layered perovskite Rb$_2$MgF$_4$(001) surface (outermost layer RbF, subsurface MgF$_2$, from the bulk band edges) was studied in HSE06 hybrid DFT, where its valence band maximum below the vacuum level equals 7.50 eV. Ba$_4$RhO$_6$(10-11) surface [R-3c] (outermost layer a half layer of Ba, subsurface O, from the bulk band edges) was studied in HSE06 hybrid DFT (remark: The ionisation energy lies outside the usual range, so it may be wrong), where its valence band maximum below the vacuum level equals 2.47 eV. Within HSE06 hybrid DFT, monoclinic SrBiO$_3$(10-1) surface (outermost layer O, subsurface O and O, from the bulk band edges) is found to have a valence band maximum below the vacuum level of 4.76 eV. The (0001) surface of La2Si3O9 [P63/m] (ending in La over 3 O, from the bulk band edges) was studied in HSE06 hybrid DFT, where its valence band maximum below the vacuum level equals 3.59 eV.